cubic SrCl2(110)/monoclinic ZrS3(001) heterointerface
functional: r²SCAN+rVV10 with HSE06 band edges
VBM of SrCl2 relative to ZrS3: -0.658 eV
CBM of SrCl2 relative to ZrS3: 4.02 eV

P-3m1 MgCl2(0001) on Pnma ThS2(100), fit 2
functional: r²SCAN+rVV10 with HSE06 band edges
VBM of MgCl2 relative to ThS2: -2.05 eV
CBM of MgCl2 relative to ThS2: 3.31 eV

tetragonal Bi2O2Se(101)/wurtzite-kesterite Ag2ZnSiS4(010) heterointerface
functional: r²SCAN+rVV10 with HSE06 band edges
VBM of Bi2O2Se relative to Ag2ZnSiS4: 0.309 eV
CBM of Bi2O2Se relative to Ag2ZnSiS4: -1.72 eV

Fm-3m Xe(100) on Pa-3 RuTe2(100)
functional: r²SCAN+rVV10 with HSE06 band edges
VBM of Xe relative to RuTe2: -3.03 eV
CBM of Xe relative to RuTe2: 3.24 eV

trigonal MgCl2(0001)/tetragonal AgYTe2(100) heterointerface
functional: r²SCAN+rVV10 with HSE06 band edges
VBM of MgCl2 relative to AgYTe2: -3.09 eV
CBM of MgCl2 relative to AgYTe2: 2.47 eV

cubic CaS(100)/hexagonal InGaO3(0001) heterointerface
functional: r²SCAN+rVV10 with HSE06 band edges
VBM of CaS relative to InGaO3: 1.89 eV
CBM of CaS relative to InGaO3: 1.98 eV

B1 LiF(100)/cubic BaO(100) heterointerface, coincidence cell 2
functional: r²SCAN+rVV10 with HSE06 band edges
VBM of LiF relative to BaO: -4.67 eV
CBM of LiF relative to BaO: 3.95 eV

hexagonal CdS(10-10)/rhombohedral RbYS2(0001) heterointerface
functional: r²SCAN+rVV10 with HSE06 band edges
VBM of CdS relative to RbYS2: -2.14 eV
CBM of CdS relative to RbYS2: -3.17 eV

hexagonal AlN(11-20)/α-SeO2(100) heterointerface
functional: r²SCAN+rVV10 with HSE06 band edges
VBM of AlN relative to SeO2: 1.59 eV
CBM of AlN relative to SeO2: 2.21 eV

orthorhombic Ba5Sb4(100)/cubic KCl(100) heterointerface, coincidence cell 2
functional: r²SCAN+rVV10 with HSE06 band edges
VBM of Ba5Sb4 relative to KCl: 4.72 eV
CBM of Ba5Sb4 relative to KCl: -1.16 eV

cubic Si(110)/foordite SnNb2O6(100) heterointerface
functional: r²SCAN+rVV10 with HSE06 band edges
VBM of Si relative to SnNb2O6: 0.268 eV
CBM of Si relative to SnNb2O6: -1.10 eV

cubic ZnTe(110)/orthorhombic LaYO3(100) heterointerface, coincidence cell 2
functional: r²SCAN+rVV10 with HSE06 band edges
VBM of ZnTe relative to LaYO3: 2.33 eV
CBM of ZnTe relative to LaYO3: -1.99 eV

orthorhombic Ag3AsS4(010)/orthorhombic Rb2Se3(110) heterointerface
functional: r²SCAN+rVV10 with HSE06 band edges
VBM of Ag3AsS4 relative to Rb2Se3: -0.559 eV
CBM of Ag3AsS4 relative to Rb2Se3: -0.514 eV

hexagonal BN(0001)/orthorhombic GeSe(100) heterointerface
functional: r²SCAN+rVV10 with HSE06 band edges
VBM of BN relative to GeSe: -1.79 eV
CBM of BN relative to GeSe: 2.39 eV

cubic ZnS(110)/tetragonal BaSrTi2O6(100) [perovskite (110)] heterointerface
functional: r²SCAN+rVV10 with HSE06 band edges
VBM of ZnS relative to BaSrTi2O6: 2.10 eV
CBM of ZnS relative to BaSrTi2O6: 2.20 eV

CrVO4-type InVO4(001)/monoclinic Zn2V2O7(110) heterointerface
functional: r²SCAN+rVV10 with HSE06 band edges
VBM of InVO4 relative to Zn2V2O7: -0.625 eV
CBM of InVO4 relative to Zn2V2O7: 0.572 eV

Fm-3m SrO(100) on P-3m1 SrMg2N2(0001), fit 2
functional: r²SCAN+rVV10 with HSE06 band edges
VBM of SrO relative to SrMg2N2: -2.17 eV
CBM of SrO relative to SrMg2N2: -0.341 eV

cubic BaSe(100)/cubic Li2AgSb(100) heterointerface
functional: r²SCAN+rVV10 with HSE06 band edges
VBM of BaSe relative to Li2AgSb: -3.00 eV
CBM of BaSe relative to Li2AgSb: -0.995 eV

cubic GaAs(110)/cubic SrZrO3(100) heterointerface, coincidence cell 3
functional: r²SCAN+rVV10 with HSE06 band edges
VBM of GaAs relative to SrZrO3: 2.53 eV
CBM of GaAs relative to SrZrO3: -1.01 eV

cubic SrF2(111)/monoclinic ScTaO4(010) heterointerface
functional: r²SCAN+rVV10 with HSE06 band edges
VBM of SrF2 relative to ScTaO4: -2.22 eV
CBM of SrF2 relative to ScTaO4: 1.06 eV

tetragonal CuGaS2(101)/tetragonal AlInP2(100) [zincblende (110)] heterointerface
functional: r²SCAN+rVV10 with HSE06 band edges
VBM of CuGaS2 relative to AlInP2: 0.0142 eV
CBM of CuGaS2 relative to AlInP2: 0.0110 eV

orthorhombic perovskite NaMgF3(010)/orthorhombic MoO3(100) heterointerface
functional: r²SCAN+rVV10 with HSE06 band edges
VBM of NaMgF3 relative to MoO3: 0.673 eV
CBM of NaMgF3 relative to MoO3: 7.08 eV

B1 LiF(100)/tetragonal AgAlSe2(101) heterointerface
functional: r²SCAN+rVV10 with HSE06 band edges
VBM of LiF relative to AgAlSe2: -5.26 eV
CBM of LiF relative to AgAlSe2: 4.27 eV

cubic SrF2(111)/orthorhombic SiS2(100) heterointerface
functional: r²SCAN+rVV10 with HSE06 band edges
VBM of SrF2 relative to SiS2: -2.39 eV
CBM of SrF2 relative to SiS2: 2.80 eV